First-principles data

At the one-shot HSE06 on r2SCAN+rVV10 orbitals and geometries level, a free-standing Hf0.5Zr0.5O2 slab (parent phase: polar orthorhombic Pca21, orientation: (111), cation layers: 10) (polarization along the c axis, alternating Hf/Zr layers, per 45 Å² surface cell: 4 adsorbed H2O per side, 1 H⁺ moved from the positive to the negative side) (remark: this method missed its lab check; some molecules are loosely bound and turn easily; sensitive to the arrangement of H; the k-mesh can miss a band edge) shows an IP (bulk VBM, P⁺ surface) of 6.63 eV and an IE from the bulk valence band edge (P⁻ face) of 5.78 eV.